{"compound": "zinc-blende ZnTe", "system": "pair made of a Cl-for-Te substitution and H in an interstitial position, charge state 0, C_2v symmetry", "method": "HSE06 at r2SCAN's lattice", "average H–Zn bond length (2 bonds of the defect H, 64-site supercell, single k-point) [Å]": 1.722, "average Cl–Zn bond length (2 bonds of the defect Cl, 64-site supercell, single k-point) [Å]": 2.390}
{"compound": "zinc-blende ZnSe", "space_group": "F-43m", "system": "H in an interstitial position, charge state -1, C_2v symmetry", "method": "r2SCAN", "remark": "the structure may be metastable in r2SCAN", "average H–Zn bond length (2 bonds of the defect H, 64-site supercell, single k-point) [Å]": 1.741, "total magnetic moment (spin contribution) [μ_B]": 0}